r2SCAN with independent particles and HSE06's gap, at 589 nm run on ilmenite-type zinc metagermanate (space group R3̄, no. 148), gap: HSE06, wavelength: 589, thickness: 500 finished: real part of the refractive index at 589 nm (provided the direct gap exceeds the photon energy) = 1.94, Δn at 589 nm (for hν < direct Eg) = 0.023
r2SCAN with independent particles and HSE06's gap, at 589 nm run on Na₄ZnPCl₃ (space group P6₃/mmc, no. 194), gap: HSE06, wavelength: 589, thickness: 500 finished: real part of the refractive index at 589 nm (provided the direct gap exceeds the photon energy) = 2.12, Δn at 589 nm (for hν < direct Eg) = 0.429
r2SCAN+D4 with independent particles and HSE06's gap, at 589 nm run on YSeCl (space group Pmmn, no. 59), gap: HSE06, wavelength: 589, thickness: 500 finished: real part of the refractive index at 589 nm (provided the direct gap exceeds the photon energy) = 2.26, Δn at 589 nm (for hν < direct Eg) = 0.316
r2SCAN with independent particles and HSE06's gap, at 589 nm run on Mg2CdMoO6 (space group R3), gap: HSE06, wavelength: 589, thickness: 500 finished: real part of the refractive index at 589 nm (provided the direct gap exceeds the photon energy) = 2.37, Δn at 589 nm (for hν < direct Eg) = 0.040
r2SCAN+rVV10 with independent particles and HSE06's gap, at 589 nm run on K₃SbSe₃S (space group R3c, no. 161), gap: HSE06, wavelength: 589, thickness: 500 finished: real part of the refractive index at 589 nm (provided the direct gap exceeds the photon energy) = 2.29, Δn at 589 nm (for hν < direct Eg) = 0.099
r2SCAN with independent particles and HSE06's gap, at 589 nm run on SrCu2O2 (space group I41/amd), gap: HSE06, wavelength: 589, thickness: 500 finished: real part of the refractive index at 589 nm (provided the direct gap exceeds the photon energy) = 2.35, Δn at 589 nm (for hν < direct Eg) = 0.078
r2SCAN+rVV10 with independent particles and HSE06's gap, at 589 nm run on Cs₄ZrTe₃Se (space group Pnma, no. 62), gap: HSE06, wavelength: 589, thickness: 500 finished: real part of the refractive index at 589 nm (provided the direct gap exceeds the photon energy) = 2.26, Δn at 589 nm (for hν < direct Eg) = 0.065
r2SCAN with independent particles and HSE06's gap, at 589 nm run on cesium phosphate (Cs₃PO₄) (space group Imm2, no. 44), gap: HSE06, wavelength: 589, thickness: 500 finished: real part of the refractive index at 589 nm (provided the direct gap exceeds the photon energy) = 1.67, Δn at 589 nm (for hν < direct Eg) = 0.016